According to PBE, VNiSi (space group P-62m) (remark: not the ground state) has a net magnetization of 0.23 μB per atom.

According to PBE, delta-WN (remark: without LO-TO splitting) has a highest phonon wavenumber at q = 0 (without LO–TO splitting) of 458 1/cm.

At the r²SCAN+rVV10 level, Cr2PBr2I (space group Pmm2) (spins ferromagnetic) shows a net magnetization of 1.00 μB per atom.

According to r2SCAN, cubic V3Si (+2% (001) biaxial strain) has an electronic density of states near the Fermi level (within about 0.2 eV) of 1.273 states/eV per atom.